Cs₂PrBiS₄ (space group P2/m) by r²SCAN+rVV10 shifted to the HSE06 gap -> refractive index at 589 nm (nearly perpendicular to the ab plane) 2.49, refractive index at 589 nm (at 4° from a) 2.68, refractive index at 589 nm (along b) 2.72